Calculated properties

We ran r²SCAN on an ordered alloy with Ga substituting for 1 of 4 Al atoms in aluminium nitride (P63mc, No. 186) (hexagonal wurtzite, P3m1-symmetric Al3GaN4 cell with no net charge, containing pure Ga (0001) atomic layers, stretched along [0001], free of lateral and shear stress) and found that its shortest Ga-N distance (among the unstrained crystal's neighbours, at the highest stress) is 1.94 Å, its longest Ga-N distance (among the unstrained crystal's neighbours, at the highest stress) is 2.31 Å, its shortest Al-N distance (among the unstrained crystal's neighbours, at the highest stress) is 1.9 Å and its longest Al-N distance (among the unstrained crystal's neighbours, at the highest stress) is 2.18 Å.

When an ordered alloy with Sc on 1 of 2 Ga sites in GaN (P63mc) (wurtzite structure, neutral GaScN2 cell of symmetry P3m1, Sc fills whole (0001) planes, in shear on (10-10) along [-12-10], other stresses relaxed) is calculated with r²SCAN, the shortest Ga-N distance (among the unstrained crystal's neighbours, at the highest stress) is 1.94 Å, the longest Ga-N distance (among the unstrained crystal's neighbours, at the highest stress) is 2.09 Å, the shortest Sc-N distance (among the unstrained crystal's neighbours, at the highest stress) is 2.04 Å and the longest Sc-N distance (among the unstrained crystal's neighbours, at the highest stress) is 2.14 Å.